Calculated properties

Q: What does r²SCAN give for an unsaturated Si bond (backing atoms Ge, Ge, Si) in the vicinity of the boundary between HfO2/SiO2 and Si0.75Ge0.25(001) constrained to the Si in-plane lattice parameter (0.6 Å into the Si0.75Ge0.25 from interface 4, the lower (001) face of Si0.75Ge0.25 against SiO2, total charge 0, reaction: Si-H → H in one of that atom's back bonds) (remark: one path at one site in one model; only H's modes are counted; the same calculation in HSE06 missed its lab check)?
A: The zero-point energy of the transition state minus that of the reactant state, with hydrogen is -0.055 eV, the zero-point energy correction to the forward activation energy, with deuterium is -0.039 eV, the ZPE correction to the reverse activation energy (H) is -0.023 eV, the zero-point vibrational energy correction to the reverse activation barrier, deuterium isotope is -0.017 eV, the zero-point vibrational energy (ZPVE) correction to the energy of reaction, with H is -0.032 eV and the difference in zero-point energy between products and reactants, with deuterium is -0.023 eV.

Task: estimate the r²SCAN result for wz-AlN with a cation-site In concentration of 8.33% (ε = -1% (biaxial), (0001) film, Al44In4N48 SQS supercell, collective wurtzite-to-wurtzite inversion via the layered-hexagonal geometry) (remark: not checked against measurements).
Answer: polarisation switching barrier 555.5 meV per formula unit, energy of the polarization-reversed state with respect to the starting state, for a fixed dopant arrangement 0.1 meV per formula unit and half the switched polarization along c 136.9 μC/cm²

Task: estimate the HSE06 + Boltzmann transport with a constant relaxation time result for Zr5SiSb3 (space group P63/mcm) (r2SCAN structure) (remark: the same calculation in r2SCAN missed its lab check on Hall coefficients for a constant mean free path).
Answer: low-field Hall coefficient R0 for H ∥ a at T = 295 K -29.4 ×10⁻¹⁰ m³/C, low-field ordinary Hall coefficient RH at 295 K for B ∥ c -15.9 ×10⁻¹⁰ m³/C and orientation-averaged normal Hall coefficient at 295 K (low field, negative for n-type conduction) -24.9 ×10⁻¹⁰ m³/C

Q: What does r²SCAN give for F on O's site next to O on N's site in Si2N2O (space group Cmc21) (charge 0)?
A: The Bader charge of one Si atom 0.6 Å from the defect center is 2.21 e, the Bader charge of one N atom 2.0 Å from the defect center is -2.29 e, the Bader charge of one N atom 2.1 Å from the defect center is -2.29 e, the Bader charge of one Si atom 2.2 Å from the defect center is 2.44 e, the Bader charge of one O atom 2.3 Å from the defect center is -1.63 e and the Bader charge of one Si atom 3.1 Å from the defect center is 3.16 e.

Task: estimate the r2SCAN with HSE06 band edges result for Sb_Ta in ferroelectric lithium tantalate (remark: such peaks were too low in GaN).
Answer: PL peak position for radiative hole capture by the -2 charge state 2.96 eV

Task: estimate the HSE06-D3(BJ)//r2SCAN+rVV10 result for the reaction O-H* + Cu(acac)2 → O-Cu(acac)* + Hacac (first ligand exchange) on α-cristobalite SiO2(101) terminated by 4.9 non-geminal single silanol groups per nm² (slab model with a 1.63 nm² lateral cell) (remark: not checked against measurements).
Answer: E_ads before reaction (negative = bound) -1.49 eV, energy of the separated products relative to the separated reactants 0.01 eV, reaction energy from separated reactants to separated products, best site found -0.04 eV, reaction energy excluding product desorption (separated reactants to adsorbed products) -1.18 eV and E_des of the gaseous product 1.19 eV

Q: What does r2SCAN+rVV10 give for a tetragonal PbZr0.5Ti0.5O3(001) thin film (space group P4mm) with aluminum (001) top and bottom electrodes shorted together (17 cation planes thick, ending in (Zr,Ti)O2, ordered alloy, fcc Al strained to fit the film, abrupt single-domain model, planes counted from the interface that the polarization points away from) (remark: not checked against measurements)?
A: The electronic density of states D(EF) in cation layer 7 is 0.0054 per eV per cation, the electronic density of states D(EF) in cation layer 8 is 1.4e-05 per eV per cation, the electronic density of states D(EF) in cation layer 9 is 0.00013 per eV per cation, the electronic density of states D(EF) in cation layer 10 is 6.6e-07 per eV per cation, the electronic density of states D(EF) in cation layer 11 is 1.5e-05 per eV per cation and the electronic density of states D(EF) in cation layer 12 is 5.3e-06 per eV per cation.

Task: estimate the ωB97M-V//ωB97X-D3(BJ) result for the gas-phase dissociation Me2C=CH2⁺ → CH3C(CH2)2⁺ + H (parent molecule: isobutene) (remark: not checked against measurements).
Answer: dissociation energy D_0 2.64 eV

Q: What does r2SCAN-D4/SMD//B3LYP-D4 with no outer waters give for the displacement of one H2O from [Cu(H2O)6]²⁺(aq) by C2F3O2⁻(aq) to form [Cu(C2F3O2)(H2O)5]⁺(aq) (ligand, in any protonation state: trifluoroacetate) (remark: the same calculation in ωB97M-V/SMD missed its lab check; the method's mean absolute error on like measurements is 8.8 log units)?
A: The decadic logarithm of the complexation constant at 25 °C is 5.8.

Task: estimate the r2SCAN+rVV10 result for the reaction Hf(MeCp)2Me2 → Hf(MeCp)2Me* + Me* (Hf(MeCp)2Me2 = dimethylbis(methylcyclopentadienyl)hafnium) on amorphous TiO2 with 4.1 OH/nm² (1.46 nm² of surface per supercell) (remark: one patch of a glass that a learned potential made; the path runs on past a lower product).
Answer: length of the new Hf-O bond in the product 2.17 Å and length of the new C-Ti bond in the product 2.15 Å

Q: What does HSE06 on r2SCAN geometries give for an In atom (bonded to 6 O at 2.11 to 2.50 Å) in amorphous oxide of In and Ga in the atomic ratio 3:1 (sample 3, generated by quenching, no defect introduced) (remark: such values missed their lab check, which had only other elements; a learned potential made the glass)?
A: The ¹¹⁵In NQCC (C_Q) is 236 MHz.

Q: What does PBEsol give for H_i in titanium disilicide (space group Fddd) (a < b < c axis setting) (remark: not checked against measurements)?
A: The formation energy relative to the most stable H site in the extreme Ti-rich limit, where a native defect has zero formation energy is 0.00 eV, the formation energy relative to the most stable H site in the extreme Si-rich limit, where a native defect has zero formation energy is 0.00 eV and the relative formation energy of H (most stable site = 0) at chemical potentials midway between the two limits is 0.00 eV.

Task: estimate the r²SCAN result for a Ga atom (bonded to 5 O at 1.89 to 1.99 Å) in amorphous oxide of In and Ga in the atomic ratio 1:2 (sample 2, generated by quenching, no defect introduced) (remark: such values missed their lab check; a learned potential made the glass).
Answer: ⁷¹Ga quadrupole coupling C_Q (eQV_zz/h) -17.0 MHz and EFG tensor asymmetry 0.76

Q: What does r²SCAN give for the jump of one solute Sn atom into a neighboring Au vacancy in Au (space group Fm-3m) (2.92 Å jump with fractional vector 0, 0.5, 0.5) (remark: not checked against measurements)?
A: The migration barrier is 0.40 eV.

Task: estimate the B2GP-PLYP-D3(BJ)//ωB97X-D3(BJ) result for the gas-phase dissociative electron attachment e⁻ + PhCF3 → C7H5F2⁻ (SMILES F[C](F)c1ccccc1) + F (parent molecule: trifluoromethylbenzene) (remark: not checked against measurements).
Answer: 0 K thermochemical threshold energy 4.00 eV

Q: What does r2SCAN ΔSCF on r2SCAN+rVV10 geometries give for a C atom (bonded to 2 H and 2 C; C-C 1.48 to 1.52 Å) of intact adsorbed butanal on amorphous Al2O3 with 7.2 OH groups/nm² (adsorption density 0.90 nm⁻²) (remark: not checked against measurements; one small patch, and a learned potential made the glass; the surface is metastable, as it has a lower form)?
A: The initial-state part of the C 1s shift (relative to C bonded to 2 H and 2 C in gaseous butanal, 1.50 and 1.52 Å from its heavy neighbours) is 1.02 eV.

Q: What does r²SCAN give for an O atom (bonded to 1 In and 2 Ga; 3.12 Å from the defect) at an O vacancy (charge +2; the missing O was bonded to 2 In and 1 Ga; nearest metals In at 2.4 Å, Ga at 2.5 Å, In at 2.6 Å, Ga at 3.2 Å and In at 3.4 Å) in low-density a-InGaZnO4 (ρ = 5.24 g/cm³) (remark: such values missed their lab check; a learned potential made the glass)?
A: The ¹⁷O C_Q is 5.46 MHz and the EFG tensor asymmetry is 0.73.

Q: What does binary-encounter-Bethe (BEB) theory on Hartree-Fock orbitals with an ωB97M-V threshold give for gaseous XeF2 (name: xenon difluoride) (remark: not checked against measurements)?
A: The electron-impact ionization rate constant (Maxwellian EEDF, Te = 2 eV) is 4.8e-17 m³/s, the electron-impact ionization rate constant (Maxwellian EEDF, Te = 3 eV) is 5.6e-16 m³/s, the electron-impact ionization rate constant (Maxwellian EEDF, Te = 5 eV) is 4.9e-15 m³/s and the electron-impact ionization rate constant (Maxwellian EEDF, Te = 10 eV) is 3.2e-14 m³/s.

Q: What does CCSD(T)//ωB97X-D3(BJ) give for the dissociation of gaseous AgCl(N2) into AgCl and N2 (remark: not checked against measurements)?
A: The bond dissociation energy at 0 K is 0.55 eV.

Task: estimate the ωB97M-V//ωB97X-D3(BJ) result for the gas-phase dissociative electron attachment e⁻ + GeH3(vinyl) → GeH2(vinyl) + H⁻ (remark: not checked against measurements).
Answer: 0 K thermochemical threshold energy 2.73 eV

Task: estimate the ωB97X-D3(BJ) result for gaseous SiCpMe⁻ (doublet, rearranged, anion of: (cyclopentadienyl)(methyl)silicon).
Answer: Hirshfeld partial charge on silicon -0.23 e and Hirshfeld spin population on the Si atom 0.78

Task: estimate the PBEsol on r2SCAN geometries result for the model's 4 Ta atoms bonded to five N in the electrode in a stack of amorphous HfO2 between TaN(001) electrodes (remark: atoms' shifts narrowly missed their lab check; one small model of the interface).
Answer: average initial-state Ta 4f core-electron binding energy shift (ΔCEBE) from the mean line in the electrode interior -0.44 eV, minimum initial-state Ta 4f binding energy minus the mean value inside the electrode -0.52 eV and max. initial-state Ta 4f BE shift vs. the mean BE inside the electrode -0.34 eV

Task: estimate the transition-state theory on HSE06-D3(BJ)//r2SCAN+rVV10 result for the reaction Ru(tmm)(CO)3 → Ru(tmm)(CO)2* + CO (Ru(tmm)(CO)3 = tricarbonyl(trimethylenemethane)ruthenium) at a full inhibitor layer of (dimethylamino)trimethylsilane (bound by SiMe3(NMe2) + H* → SiC3H9* + C2H7N; 2.8 per nm²) on model native oxide of Cu: Cu2O(100), bridging OH coverage 5.6 per nm² (at a gas pressure of 10 Pa, in a 1.43 nm² simulation cell) (remark: not checked against measurements; from a constrained structure, not a true saddle; the final products' energy is unknown; with estimated vibrations).
Answer: log10 of the net rate per site in s⁻¹ at 150 °C, ignoring competing reactions -43.0, log10 of the net rate per site in s⁻¹ at 250 °C, ignoring competing reactions -35.0 and log10 of the net rate per site in s⁻¹ at 350 °C, ignoring competing reactions -29.6

Q: What does PBE0-D3(BJ) give for the gas-phase reaction BiH2(OiPr) → BiH3 + Me2CO?
A: The magnitude of the imaginary vibrational frequency at the first-order saddle point is 891 cm-1, the length of the C-H bond being cleaved at the first-order saddle point is 1.339 Å, the length of the Bi-O bond being cleaved at the first-order saddle point is 2.396 Å and the transition-state Bi-H bond length (bond being formed) is 1.989 Å.

Task: estimate the transition-state theory on optB88-vdW//r2SCAN+rVV10 result for the reaction Mo(CO)6 → Mo(CO)5* + CO* at a full inhibitor layer of aniline (bound by aniline → C6H6N* + ½ H2; 2.0 per nm²) on bare W(110) (1.48 nm² cell, gas at 10 Pa) (remark: not checked against measurements; an upper limit; other bonds change too; with estimated vibrations).
Answer: log10 of the net rate per site in s⁻¹ at 150 °C, ignoring competing reactions 4.2, log10 of the net rate per site in s⁻¹ at 250 °C, ignoring competing reactions 4.2 and log10 of the net rate per site in s⁻¹ at 350 °C, ignoring competing reactions 4.1

Q: What does r2SCAN + a Boltzmann size-effect model give for Li2PdAl (space group F-43m) ((111) top surface, current along [10-1], single crystal with fully diffuse surfaces) (remark: not checked against measurements; its bulk resistivity comes from a calculation that missed its lab check)?
A: The line resistivity at 295 K (5 nm CD, aspect ratio 1) is 24.0 μΩ cm, the line resistivity at 295 K (10 nm CD, aspect ratio 1) is 15.6 μΩ cm and the line resistivity at 295 K (20 nm CD, aspect ratio 1) is 11.3 μΩ cm.

Q: What does HSE06 give for O at an interstitial site in amorphous In-Ga-Zn oxide (In:Ga:Zn = 1:3:2 at. ratio) (at a site where it rests at charge 0 as a peroxide ion, with O bonded to Ga at 1.88 Å, Zn at 2.08 Å, and O bonded to Ga at 1.84 Å) (remark: a learned potential made the glass; not checked against measurements, and a related check on crystals missed; one site in one model)?
A: The ε(0/-2) − Ev is 1.53 eV.

Task: estimate the harmonic transition-state theory on RPBE//rev-vdW-DF2 result for the reaction cyclo[C(CH(CH3)2)CHCHC(CH3)(O)CHCH]* → cymene* + O* on Ru(10-15) (cymene: p-cymene).
Answer: log10 of the rate constant of the forward reaction in s⁻¹ at 200 °C 10.4, log10 of the rate constant of the forward reaction in s⁻¹ at 300 °C 10.8, log10 of the rate constant of the forward reaction in s⁻¹ at 400 °C 11.1 and log10 of the reverse rate constant in s⁻¹ at 300 °C, per site at unit coverages -3.5

Task: estimate the B3LYP-D4/C-PCM result for the fourth transition state in the aqueous cleavage of the Si-Si bond of SiH2F-SiH3 (a cluster model of silicon) by F⁻ (3 further explicit waters, etchant at 1 mol/L, associative path; at this point: 2 H transfers).
Answer: interatomic distance r(Si-Si) for the bond to the departing group 6.056 Å and imag. freq. (abs. value) 650 cm-1

Q: What does r²SCAN give for Sb replacing Ta at the peak of the γ-surface path for a 1/2[1-11] displacement on (110) in tantalum metal (space group Im-3m)?
A: The Bader charge of Sb at the site nearest the fault plane is -1.03 e, the nearest-neighbor distance of Sb on the site nearest the fault plane is 2.878 Å, the Bader charge on Sb in the bulk-like region far from the fault is -1.01 e, the shortest bond length of Sb in the bulk-like region away from the fault is 2.93 Å and the relaxation volume far from the fault is 2.7 Å³.

Q: What does r2SCAN + T-matrix and Boltzmann transport give for Co on Mg's site in MgO (space group Fm-3m) (neutral, 3 unpaired electrons, 1e20 defects/cm³) (remark: this method missed its lab check; leaves out scattering by the defect's spin or reorientation)?
A: The lattice thermal conductivity κL at 200 K is 68.8 W/(m·K), the lattice thermal conductivity κL at 400 K is 34.0 W/(m·K) and the lattice thermal conductivity κL at 600 K is 21.9 W/(m·K).

Q: What does DD-PBE0 on HSE06 geometries give for N_i in wurtzite aluminum nitride (space group P6_3mc) (charge -2, spin 1/2, about Cs symmetry, nucleus: Al with 4 N at 1.75 to 1.92 Å, 1.75 Å from the atom with the most spin) (remark: this charge is never the stable one)?
A: The e²qQ/h of ²⁷Al is -10.1 MHz and the Voronoi spin population of the atom is 0.002 electrons.